Zr₂TiPdTe₈, two-dimensional crystal / HSEsol / ionization energy: 4.91 eV
Ba₂CN₂I₂ (C2/m, no. 12), (010) surface, 9.5 Å film / r2SCAN / ionization energy: 4.94 eV
ScAgSe₂ (P2₁2₁2₁, no. 19), (100) surface, 6.0 Å film / r²SCAN+D3(BJ) / ionization energy: 5.52 eV
LiCl₂ (P-1, no. 2), (100) surface, 7.0 Å film / HISS / ionization energy: 8.80 eV
SrGeN₂ (P2₁/c, no. 14), (001) surface, 10.5 Å film / r²SCAN+SOC / ionization energy: 3.33 eV
CdSnCl₆ (R-3, no. 148), (11-20) surface, 9.4 Å film / HSE12 / ionization energy: 8.82 eV
CrCl₃, two-dimensional crystal / LDA / ionization energy: 6.43 eV
YAlO₃ (Pmc2₁, no. 26), (110) surface, 11.8 Å film / HSEsol / ionization energy: 7.08 eV
cotunnite (PbCl₂), (110) surface, 5.4 Å film / mTASK / ionization energy: 7.20 eV
SrSeO4 (Cmcm), (001) surface, 11.3 Å film / HSEsol / ionization energy: 8.51 eV
SnGeO₃ (R-3, no. 148), two-dimensional crystal, 1 layer / vdW-DF / ionization energy: 5.58 eV
SrCa₂N₂ (P-3m1, no. 164), (11-20) surface, 11.8 Å film / r²SCAN+rVV10 / ionization energy: 2.90 eV
NaCaP (F-43m), (110) surface, 9.5 Å film / optB88-vdW / ionization energy: 3.98 eV
InGaTe₃ (Cc, no. 9), (010) surface, 19.2 Å film / PBEsol / ionization energy: 5.18 eV
CsAcTe₂ (R-3m, no. 166), (11-20) surface, 9.7 Å film / MS-PBEl / ionization energy: 4.25 eV
HgP₂ (Pna2₁, no. 33), (100) surface, 4.9 Å film / LDA / ionization energy: 4.71 eV
BaAl₂S₄ (P4/nbm, no. 125), (100) surface, 15.3 Å film / r²SCAN+SOC / ionization energy: 6.48 eV
TcP3 (Pnma), (010) surface, 4.6 Å film / HSE06 / ionization energy: 4.55 eV
fergusonite LuNbO4 (C2/c), (010) surface, 5.4 Å film / rev-vdW-DF2 / ionization energy: 7.39 eV
BeTlCl₃ (C2/m, no. 12), (001) surface, 10.5 Å film / r²SCAN+SOC / ionization energy: 7.32 eV
ZrSnSe4 (P2/c), sheet, 2 layers / LDA / ionization energy: 6.18 eV
BeAg2I4 (I-42m), (101) surface, 5.6 Å film / HISS / ionization energy: 7.01 eV
In₂SnBr₂I₂ (C2/m, no. 12), (010) surface, 10.8 Å film / r2SCAN / ionization energy: 5.14 eV
ZrSSe (P2/m, no. 10), two-dimensional crystal, 1 layer / r²SCAN+rVV10 / ionization energy: 6.22 eV